Calculated properties

With DFT (r2SCAN), we obtain for ZrRb$_2$Cl$_2$F$_4$ [C2/m] a hole mass (along b) of 3.1 m_e.

Calculations on Zr4AuInC2 [P-6m2] with DFT (r2SCAN) yield a mean Bader charge (Zr) of 1.67 e, a mean Bader charge (Au) of -1.31 e, a mean Bader charge (In) of -0.96 e and a mean Bader charge (C) of -2.21 e.

With DFT (r2SCAN), we obtain for ordered Hf$_{1.5}$Zr$_{0.5}$Ni [Fmm2] a field gradient Vzz (Zr) of -9.32 ×10²¹ V/m², a field gradient's asymmetry (Zr) of 0.85, a quadrupole coupling size (Zr) of 39.6 MHz, a highest NQR line (Zr) of 10.7 MHz, a field gradient Vzz (Ni) of -1.30 ×10²¹ V/m² and a field gradient's asymmetry (Ni) of 0.12.

With DFT (r2SCAN), we obtain for GaTaPt$_2$ [P6$_3$/mmc] a reflectance (450 nm) of 50 %, a reflectance (550 nm) of 49 %, a reflectance (633 nm) of 40 % and a reflectance (650 nm) of 39 %.

With DFT (r2SCAN), we obtain for Sr8PtP2 [C2/m] a formation energy of -0.71 eV/atom.

With r2SCAN+rVV10, we obtain for AuPd$_3$Ba$_8$ [R$\bar{3}$m] (remark: metallic, and in good metals electrons carry most of the heat) a bulk over shear modulus of 2.13, a longitudinal sound speed of 2.11 km/s, a transverse sound speed of 1.14 km/s, a mean sound speed of 1.27 km/s, a Debye temperature of 106 K and a minimum lattice thermal conductivity of 0.19 W/(m K).

Calculations on CaMgCu [P-62m] with DFT (r2SCAN) yield a volume of 22.7 Å³/atom.

Calculations on Cu$_2$Pt$_9$Mn [P4/mmm] with DFT (r2SCAN) yield a sizes of spin moments (with spin-orbit coupling, Mn) of 4.05 μB.

With r2SCAN with spin–orbit coupling, we obtain for KNa3(SeO3)2 [P-3] a r2SCAN gap with the coupling of 4.59 eV.

With DFT (r2SCAN), we obtain for SrPdAgIn [R3m] an electrons per atom (filled shells, Pd 4d) of 9.5, a band centre from the Fermi level (filled shells, Pd 4d) of -2.83 eV, an electrons per atom (filled shells, Ag 4d) of 9.8, a band centre from the Fermi level (filled shells, Ag 4d) of -5.18 eV, an electrons per atom (filled shells, In 5s) of 1.4 and a band centre from the Fermi level (filled shells, In 5s) of -5.85 eV.

With r2SCAN+rVV10, we obtain for La$_4$SiPBr$_2$ [P2/m] a mean Bader basin volume (La) of 24.9 Å³, a mean Bader basin volume (Si) of 34.7 Å³, a mean Bader basin volume (P) of 31.9 Å³ and a mean Bader basin volume (Br) of 34.3 Å³.

With DFT (r2SCAN), we obtain for AlZn$_{16}$Zr$_2$ [R3m] a field gradient Vzz (Al) of -2.09 ×10²¹ V/m², a field gradient's asymmetry (Al) of 0.00, a quadrupole coupling size (Al) of 7.41 MHz and a highest NQR line (Al) of 2.22 MHz.